Computed values

crystal, space group, case, method, remark, result, experiment
CuGa₂, Fm3̄m, -, DFT (r2SCAN), -, density 7.09 g/cm³; cohesive energy 3.29 eV/atom; states at Fermi level 0.29 per eV per atom, -
Li₂PbZnO₄, I4̄, -, DFT (r2SCAN), -, density 5.92 g/cm³; energy above competing phases 30 meV/atom; cohesive energy 3.92 eV/atom, -
LiLu₂Pt, Fm3̄m, "(111) surface plane, alternative slab cut", DFT (r2SCAN), -, work function 2.67 eV, -
ZrNiSb, Pnma, (101) surface plane, "PET-MAD, on a structure that it relaxed and DFT didn't", -, "adsorption energy of C by a learned potential, which relaxed the structure 1.28 eV", -
AgTi₂TaS₆, R3̄, -, DFT (r2SCAN), -, magnetic moment 0.00 μB per atom, -
"GaAs:Zn ([Zn] = 10^19.89 cm⁻³, growth temperature 700 °C, anion share 1)", -, -, our DFT code (r2SCAN), -, log10 of the holes per cm³ 19.89; log10 of the compensating charge per cm³ 17.48; log10 of the solubility per cm³ 20.07; supersaturation -0.0797 eV, -
LiVSe₂, P6₃/mmc, -, r2SCAN+rVV10, -, volume 17.6 Å³ per atom, -
⅓ CN + ⅓ F + ⅓ I on Si(111) at −2% strain, -, -, VASP (PBE), -, grafting energy -0.481 eV per site; ionisation potential 6.38 eV; electron affinity 6.02 eV, -
Os₃Cu on the Os(0001) substrate at a temperature of 400 °C and a pressure of 100 Pa, -, -, VASP (RPBE), counted from water less hydrogen, energy of adsorbed O -0.51 eV, -
Li₃Pd, Fm3̄m, -, DFT (r2SCAN), -, computed band gap 0.00 eV, -
copper(I) azide (CuN₃), Cmcm, -, r2SCAN+rVV10, -, formation energy 0.50 eV per atom, "CuN3 (I41/a): formation enthalpy = 281 kJ/mol, or 0.728 eV/atom"
3R-silver aluminate, -, (011̄2) surface plane, r2SCAN+rVV10, -, ionization energy 5.33 eV, -
CsIrGe, P4/nmm, -, DFT-PBE, -, density 5.90 g/cm³; energy above competing phases -67 meV/atom; cohesive energy 4.19 eV/atom; states at Fermi level 0.31 per eV per atom, -
"Cu2O, doped with 10^16 cm⁻³ Li, grown at 1100 °C with anion share 1", -, -, HSE06 defect energies in mass-action equilibrium, a lower limit, log10 of the solubility per cm³ 21.50, -
gold monoselenide (AuSe), P2/m, -, r2SCAN+D4, -, density 8.53 g/cm³, -
BaLa₂PtO₅, P4/mbm, "ion: Cu, by: interstitial", the learned potential PET-MAD (on structures that it relaxed and DFT didn't), -, "migration barrier for interstitial Cu, by a learned potential 1.97 eV; migration barrier for interstitial Cu in all three directions, by a learned potential 1.98 eV", -